r2SCAN ΔSCF on r2SCAN+rVV10 geometries predicts that a Cl atom (in C2H6AlCl; bonded to Al, and to Ti of the surface) of reacted AlMe2Cl (inserted into a surface bond) on clean C54-TiSi2(001) slab (coverage = 0.64/nm2) (remark: its lab check passed, but had no case like this; the thin slab distorts; the surface is metastable, as it has a lower form; other products may be lower) has a core-level Cl 2p3/2 binding energy (from the Fermi level, calibrated to one measured line) of 199.17 eV.